Calculated properties

Crystal & Case & Functional & Remark & ΔΦ$_e$, positive for increasing effective work function [eV] \\
\hline
Al_N in the TiN(001)–m-HfO$_2$(010)–TiN(001) capacitor stack with 3.7 surplus O per nm² & 2.4 Å from the electrode's outermost atomic layer at interface 1, bonded to 5 Ti, 9.4×10¹³ cm⁻² & hybrid DFT (HSE06) & one site in one model; the defect moves or rebonds away from this site; includes a wider rearrangement of the stack; only its sign was checked against measurements & 0.00 \\